Simulation summary

| Compound | System | Method | Remark | Binding energy (positive if bound) relative to interstitial F 3.5 Å into the orthorhombic Hf0.5Zr0.5O2 (Fermi level at the VBM of orthorhombic Hf0.5Zr0.5O2) [eV] | Binding energy (positive if bound) relative to interstitial F 3.5 Å into the orthorhombic Hf0.5Zr0.5O2 (Fermi level at mid-gap of orthorhombic Hf0.5Zr0.5O2) [eV] |
|---|---|---|---|---|---|
| V_O–F complex near the o-Hf0.5Zr0.5O2(100)/a-SiO2 interface | located 3.0 Å inside the orthorhombic Hf0.5Zr0.5O2 layer from interface 1 | r²SCAN | one site in one model; a nearby site is lower; a lower state of another sort isn't counted; not checked against measurements | 3.16 | 3.16 |